Simulation summary

We ran r2SCAN+rVV10 on Mg2CdTe3 (space group Cc) and found that its highest principal lattice thermal conductivity (LTC) at 300 K from an r2SCAN phonon BTE calculation is 4.98 W m-1 K-1.

When Y₄Ga₃Ge (space group Pmm2, orthorhombic) (start: r²SCAN) is calculated with G0W0@r2SCAN, the G0W0 electron lifetime at 2 eV is 4.4 fs, the electron λ_inel (2 eV, G₀W₀) is 1.9 nm, the hot-hole lifetime at 2 eV (G0W0) is 3.0 fs, the inelastic scattering length of holes at 2 eV in the G0W0 approximation is 1.11 nm and the electron λ_inel (5 eV, G₀W₀) is 0.5 nm.

We ran r2SCAN on the (0001) surface of Y4N3 (space group R-3m) and found that its E_vac − EF is 4.33 eV.

We ran r2SCAN on Ag₆In (space group R3̄, rhombohedral) and found that its density ρ is 10.00 g/cm3, its decomposition energy (negative if stable) is 50 meV atom⁻¹, its energy of cohesion is 2.79 eV atom⁻¹ and its N(EF) is 0.29 per eV per atom.

We ran a photodiode's simulation (drift-diffusion, with HSE06's gap and AMSET on r2SCAN's bands) on Cd₂Sn₃O₈ (space group C2/m, monoclinic) and found that its photodiode 3 dB bandwidth is 1.43 GHz, its product of 3 dB bandwidth and QE is 1.25 GHz, its saturation current density J_sat is 291.6 A/cm² and its quantum efficiency η at λ = 355 nm is 88 %.

We ran r2SCAN, from the optical spectrum on hexagonal FeGe (space group P6/mmm) and found that its Drude plasma frequency is 2.79 eV.

We ran Boltzmann equation in the hybrid HSE06 on zinc monoxide and found that its relative coherence contribution to the lattice thermal conductivity at 300 K (BTE, HSE06) is 0.16 %, its lattice thermal conductivity anisotropy κ_max/κ_min at 300 K (HSE06) is 1.05, its phonon thermal conductivity κph at 300 K in the direction of poorest heat conduction, calculated with HSE06 is 55.77 W m-1 K-1, its mode-averaged phonon linewidth normalized by frequency at 300 K with the HSE06 hybrid functional is 0.9 % and its average lattice thermal conductivity at 300 K from the Boltzmann transport equation (HSE06) is 56.70 W m-1 K-1. Experiment gives it a thermal conductivity of 0.6 W/(cm K).

We ran r2SCAN+U on olivine-type CaCoGeO₄ and found that its volume is 12.9 Å³ per atom.

We ran r2SCAN on beryllium telluride (space group F4̄3m, cubic) and found that its static εr is 8.2.

We ran r2SCAN on strontium monoaluminate (space group P6₃, hexagonal) and found that its density ρ is 3.55 g/cm3, its decomposition energy (negative if stable) is 7 meV atom⁻¹ and its energy of cohesion is 6.22 eV atom⁻¹.

We ran PBEsol on Sc₆GeSe₅ (space group C2/m, monoclinic) and found that its density ρ is 5.16 g/cm3, its decomposition energy (negative if stable) is 7 meV atom⁻¹ and its N(EF) is 0.47 per eV per atom.

We ran r2SCANh on Ca₅(BO₃)₃F (space group Cm, monoclinic) and found that its magnetic moment per atom is 0.00 μB per atom.